Relaxed structures from a DFT study of Li on Zn's site next to W on In's site in InGaZnO4 (P2/m); Ga and Zn ordered in rows, on the In site with 6 O at a mean 2.19 Å

They can include metastable forms, forms that only their symmetry keeps from distorting, and reference structures, such as a clean host or a free molecule. Many lattices were held, and may come from another functional. Learned potentials proposed many of the starting structures, and made any amorphous part.

A supercell with the defect (24 Ga, 23 In, 1 Li, 96 O, 1 W and 23 Zn atoms, charge +1, net moment 1 μB), relaxed in HSE06:
168
Lattice="-6.6269 -7.6318 8.5523 -6.6422 7.5823 -8.6074 -3.3892 -9.5682 -8.6349" pbc="T T T"
Li -10.035 -1.977 -17.097
O -9.956 -1.952 -14.868
O -13.384 -5.815 -12.795
O -6.667 -5.789 -12.754
O -8.331 -2.93 -12.799
O -9.999 -0.044 -12.804
O -10.002 -5.78 -12.679
O -11.665 -2.931 -12.704
O -8.303 2.83 -12.637
In -11.672 -4.827 -11.692
In -8.366 -4.813 -11.677
In -10.003 -1.969 -11.739
In -6.695 -1.964 -11.66
In -8.341 0.894 -11.658
O -11.713 -6.746 -10.694
O -6.711 -3.891 -10.657
O -8.377 -1.029 -10.671
O -8.353 -6.727 -10.564
O -10.016 -3.863 -10.564
Zn -11.693 -6.731 -8.698
Zn -6.692 -3.867 -8.668
Zn -8.342 -1.004 -8.691
Ga -13.397 -9.62 -8.644
Ga -6.692 -9.603 -8.609
Zn -5.016 -6.758 -8.623
Ga -8.372 -6.738 -8.613
Ga -10.028 -3.876 -8.623
Ga -5.024 -1.01 -8.593
Ga -6.677 1.859 -8.575
O -13.416 -7.728 -8.518
O -6.752 -7.712 -8.46
O -8.418 -4.852 -8.42
O -10.07 -1.99 -8.391
O -6.717 3.742 -8.382
O -9.98 -7.655 -8.329
O -11.635 -4.788 -8.31
O -4.981 -4.802 -8.334
O -6.632 -1.922 -8.297
O -8.284 0.935 -8.277
O -13.366 -9.599 -6.486
O -6.753 -9.594 -6.453
O -14.998 -6.753 -6.47
O -8.389 -6.752 -6.477
O -10.041 -3.895 -6.454
O -3.396 -3.885 -6.452
O -9.961 -9.549 -6.372
O -11.61 -6.686 -6.369
O -6.605 -3.823 -6.352
O -11.689 -1.017 -6.388
O -5.037 -1.024 -6.446
O -6.693 1.838 -6.427
O -8.355 4.681 -6.399
O -4.983 -6.666 -6.317
O -13.259 -3.807 -6.322
O -8.255 -0.964 -6.333
O -9.921 1.884 -6.296
O -4.905 4.753 -6.268
Ga -14.975 -10.544 -6.232
Ga -8.348 -10.521 -6.177
Ga -9.996 -7.665 -6.172
Ga -3.351 -7.655 -6.162
Ga -11.646 -4.801 -6.154
Zn -11.679 -10.533 -6.105
Zn -5.023 -10.512 -6.112
Zn -13.312 -7.683 -6.062
Zn -6.688 -7.664 -6.06
Zn -8.331 -4.813 -6.081
Ga -5.001 -4.796 -6.122
Zn -9.974 -1.955 -6.096
Ga -6.645 -1.939 -6.148
Zn -3.341 -1.947 -6.051
Ga -8.296 0.916 -6.14
Zn -4.986 0.915 -6.051
Zn -6.635 3.78 -6.035
O -8.37 -10.551 -4.225
O -10.003 -7.671 -4.228
O -11.657 -4.808 -4.207
O -5.006 -4.786 -4.186
O -6.654 -1.946 -4.201
O -8.315 0.912 -4.187
O -9.995 -13.637 -4.076
O -11.637 -10.548 -4.11
O -13.286 -7.671 -4.087
O -6.662 -7.648 -4.081
O -8.302 -4.797 -4.094
O -13.294 -1.885 -4.14
O -9.945 -1.936 -4.099
O -3.32 -1.915 -4.063
O -4.961 0.933 -4.058
In -11.687 -12.441 -3.106
In -8.344 -12.43 -3.11
In -10.004 -9.577 -3.119
In -6.682 -9.571 -3.109
In -11.648 -6.724 -3.09
In -8.333 -6.715 -3.097
In -5.01 -6.702 -3.084
In -13.294 -3.871 -3.059
In -9.977 -3.861 -3.103
In -6.662 -3.851 -3.08
In -11.592 -1.016 -3.1
In -8.3 -0.998 -3.087
In -5.002 -0.985 -3.071
In -9.937 1.862 -3.067
In -6.641 1.878 -3.053
In -3.347 -3.835 -3.049
In -1.705 -0.981 -3.029
In -3.345 1.887 -3.036
O -11.567 -14.452 -2.131
O -6.72 -11.489 -2.089
O -8.36 -8.645 -2.107
O -10.002 -5.774 -2.096
O -3.375 -5.747 -2.058
O -11.646 -2.901 -2.083
O -5.021 -2.893 -2.067
O -6.669 -0.042 -2.067
O -8.522 -14.445 -2.012
O -10.005 -11.551 -2.036
O -11.641 -8.641 -1.983
O -5.018 -8.613 -1.974
O -13.296 -5.776 -1.964
O -6.667 -5.754 -1.959
O -8.318 -2.898 -1.971
O -9.999 -0.043 -1.992
O -3.297 -0.012 -1.954
O -1.675 -2.852 -1.919
Zn -6.691 -11.454 -0.101
Zn -8.332 -8.619 -0.132
Ga -5.027 -8.606 -0.05
Zn -9.978 -5.756 -0.117
Zn -3.344 -5.731 -0.081
Zn -11.63 -2.876 -0.083
Zn -4.991 -2.879 -0.088
Zn -6.646 -0.028 -0.075
Ga -8.4 -14.372 0.025
Ga -10.008 -11.521 -0.05
Ga -6.675 -5.758 -0.026
Ga -8.329 -2.896 -0.035
Ga -1.685 -2.849 0.04
O -8.393 -12.483 0.103
O -10.033 -9.635 0.138
O -11.684 -6.753 0.172
O -5.058 -6.735 0.187
O -6.717 -3.867 0.184
O -8.376 -1.019 0.17
O -1.718 -0.994 0.221
O -9.968 -15.277 0.341
O -6.625 -9.512 0.314
O -8.279 -6.689 0.293
O -9.912 -3.829 0.309
O -3.29 -3.798 0.335
O -11.576 -0.968 0.314
O -4.927 -0.945 0.31
O -6.68 -5.763 2.108
O -8.323 -2.911 2.192
O -8.256 -8.548 2.321
O -9.879 -5.722 2.307
O -4.936 -2.846 2.312
Ga -8.268 -6.672 2.434
Zn -8.317 -12.411 2.546
Ga -6.641 -9.513 2.468
Zn -4.989 -6.671 2.526
Ga -9.924 -3.835 2.459
Zn -6.633 -3.843 2.5
Ga -3.314 -3.813 2.476
O -8.165 -6.58 4.449
O -5.07 -6.563 4.568
W -6.634 -5.763 5.595
O -6.662 -7.383 6.486
